{"formula": "gaseous SbMe2(NHtBu)⁺", "case": "doublet, cation of: (tert-butylamido)dimethylantimony", "xc": "ωB97X-D3(BJ)", "maximum Hirshfeld spin on an individual methyl ligand": 0.11, "Hirshfeld spin population on the NHC(CH3)3 ligand": 0.46}